First-principles data

Ru(0001), with a quarter layer of O in hcp hollows (2×2), surface Ru atom (bonded to O and 9 Ru, and to C and Co of the adsorbate; 1.1 Å below the adsorbate-free surface's top heavy atom; one of 2 alike) beside intact adsorbed CoCp(CO)2, coverage 0.99 per nm² by r²SCAN+rVV10 => Ru–O bond length 2.04 Å, lower end of the Ru–Ru bond-length range 2.63 Å, upper end of the Ru–Ru bond-length range 2.83 Å, Ru–C(ads) bond length 2.13 Å, Ru–Co(ads) bond length 2.61 Å